{"formula": "Mg6La4CuAg", "sg": "Fmm2", "xc": "LDA", "remark": "doubtful: it includes the strain energy of another functional's geometry", "energy of mixing from Mg3La2Ag and Mg3La2Cu in the Pmm2 structure [meV/atom]": 1.981}